formula	case	theory	remark	result
Cu-decorated Σ7(321)/[-111] STGB in bcc-Mo	dopant on Mo site, 1.08 dopant atoms/nm²	PBEsol + Landauer transport	the same calculation in r2SCAN missed its lab check on pure metals' clean boundaries; may not be converged	increase in resistance-area product over the clean boundary 0.081 fΩ m²; RA product 0.820 fΩ m²; mean reflection coefficient for electrons 50.3 %; G/A (Landauer) 0.6130 ×10¹⁵ S/m²
reaction Ir(acac)3(g) + Al(C2H5)3(g) → IrAl(s) + 3 CH2CCHCCH(g) + 3 C2H4(g) + 6 H2O(g)	acac: acetylacetonate	rev-vdW-DF2	this method missed its lab check, putting depositions too far uphill	ΔEel for the reaction 11.62 eV; free energy change of the reaction at 200 °C, 1 bar of each gas 2.94 eV; free energy change of the reaction at 300 °C, 1 bar of each gas 1.31 eV; free energy change of the reaction at 400 °C, 1 bar of each gas -0.31 eV